{"compound": "Na₂GaRhO₄ (sodium gallium rhodium oxide)", "space_group": "#10", "method": "hybrid DFT (HSE06)", "theoretical E_gap [eV]": 3.38}
{"compound": "intermetallic VFeRuIr", "space_group": "#47", "method": "DFT (r2SCAN)", "resistivity × MFP, worst axis [×10⁻¹⁶ Ω m²]": 14.1}